Calculated properties

diamond cubic silicon, S_Si–As_Si pair, charge 0, spin 1/2, about Cs symmetry, nucleus: Si with 1 S at 2.28 Å and 3 Si at 2.33 to 2.36 Å, 3.95 Å from the atom with the most spin
functional: hybrid DFT (HSE06)
remark: the cell is far too small for this state
integrated spin magnetization in the atom's Voronoi volume: 0.078 electrons
l = 0 projected spin population in the atom's PAW sphere: 0.003 electrons
p-orbital spin population in the atom's PAW sphere: 0.024 electrons
d-orbital spin population in the atom's PAW sphere: 0.001 electrons

N_O near the a-Al₂O₃/a-In₃GaZn₂O₈ interface, distance from interface 1 into the amorphous In₃GaZn₂O₈: 6.9 Å
functional: TASK
remark: one site in one model; shallow levels aren't counted; includes a wider rearrangement of the stack; a more oxidized form may be more stable
lowest-formation-energy charge state with the Fermi level at the valence band edge of amorphous In₃GaZn₂O₈: 5 e
equilibrium charge state at E_F = E_C in a-In₃GaZn₂O₈: -1 e